DFT results

| Compound | Space group | Method | net magnetic moment μ [μB/atom] |
|---|---|---|---|
| Pd2Co3Pt2Ni | I-4m2 | HSE12 | 1.18 |
| VSn2PtS8 | P2/m | r2SCAN+SOC | 0.09 |